Calculated properties

amorphous Ga-Zn oxide (Ga:Zn = 1:1), Ga atom (bonded to 5 O; 2.96 Å from the defect) at interstitial H (charge -1; as a hydroxyl; nearest metals Zn at 2.2 Å, Zn at 2.5 Å, Ga at 2.7 Å, Ga at 2.8 Å and Ga at 3.0 Å) by r2SCAN meta-GGA (remark: not checked against measurements; a learned potential made the glass; metals trap two of the electrons; without the cell's charged background, about 0.2 eV higher per unit of positive charge; with the core hole its sign may differ) => initial-state Ga 1s binding-energy shift (relative to its element's mean in the defect-free film) 0.10 eV, initial-state Ga 1s binding-energy shift (relative to the same atom without the defect) -0.07 eV